[transition-state theory on r2SCAN+rVV10] OH-terminated amorphous SiO₂ (4.1 OH nm⁻²), reaction O-H* + Ti(NMe2)4 → O-Ti(NMe2)3* + HNMe2 (Ti(NMe2)4 = tetrakis(dimethylamido)titanium) at a full inhibitor layer of bis(dimethylamino)dimethylsilane (bound by SiMe2(NMe2)2 + H* → SiC4H12N* + C2H7N; 2.1 per nm²), less one molecule per cell,, 1.45 nm² cell, gas at 10 Pa (remark: not checked against measurements; one patch of a glass that a learned potential made; the reference layer relaxed to a lower form; the slab has a lower form; with estimated vibrations): Arrhenius activation energy for reaction from the adsorbed state (250 °C) = 0.03 eV, log₁₀ of the Arrhenius prefactor for the surface reaction starting from the adsorbed state, in s⁻¹, at 250 °C = 11.8, log10 of the first-order rate constant for reaction of the adsorbed species, in s⁻¹, at 250 °C = 11.5, log10 kr (reverse reaction, kr in s⁻¹) at 250 °C = 7.5, log10 of the reactive sticking coefficient at 250 °C = -1.2
[transition-state theory on optB88-vdW//r2SCAN+rVV10] amorphous Si3N4 with 4.3 NH2 and 4.3 NH per nm², reaction [C5H7O2]* + RuO4 → [C5H7O2]O2RuO2* at a full inhibitor layer of acetylacetone (enol) (bound by Hacac + NH2* → C5H7O2* + NH3; 3.4 per nm²), 1.16 nm² cell, gas at 10 Pa (remark: not checked against measurements; its edge-sharing tetrahedra may be unusually reactive; one patch of a glass that a learned potential made; the slab has a lower form; with estimated vibrations): Arrhenius activation energy for reaction from the adsorbed state (250 °C) = 0.18 eV, log10 of the first-order rate constant for reaction of the adsorbed species, in s⁻¹, at 250 °C = 10.1, log10 kr (reverse reaction, kr in s⁻¹) at 250 °C = 0.8, log10 of the forward turnover frequency in s⁻¹ at 250 °C, neglecting the reverse reaction = 3.2